bare Ru(0001) slab, reaction Ru(tmm)(CO)3 → Ru(tmm)(CO)2* + CO* (Ru(tmm)(CO)3 = tricarbonyl(trimethylenemethane)ruthenium) at a full inhibitor layer of benzaldehyde (bound by benzaldehyde → C7H5O* + ½ H2; 2.5 per nm²), less one molecule per cell,, 1.57 nm² cell, gas at 10 Pa | transition-state theory on rev-vdW-DF2//r²SCAN+rVV10 (remark: not checked against measurements; from a constrained structure, not a true saddle; the inhibitors move aside, over an unknown barrier; the rate leaves out the wait in a deeper state, so may be far too fast; the top may be a constrained point on the way into the layer; with estimated vibrations) | log10 of the net rate per site in s⁻¹ at 150 °C, ignoring competing reactions -1.5 | log10 of the net rate per site in s⁻¹ at 250 °C, ignoring competing reactions -1.5 | log10 of the net rate per site in s⁻¹ at 350 °C, ignoring competing reactions -1.5